Computed values

Task: estimate the LAK on r2SCAN geometries result for an O atom (bonded to 3 Ga and 1 Zn; to 3 Ga without the defect; 3.79 Å from the defect) at an O vacancy (charge 0; the missing O was bonded to 1 In, 2 Ga and 1 Zn; nearest metals In at 1.2 Å, Ga at 1.7 Å, Ga at 2.3 Å, Zn at 2.6 Å and In at 3.6 Å) in melt-quenched amorphous InGaZnO$_4$ (quench rate 270 K/ps) (remark: such values missed their lab check; a learned potential made the glass).
Answer: ¹⁷O quadrupolar coupling constant C_Q -3.90 MHz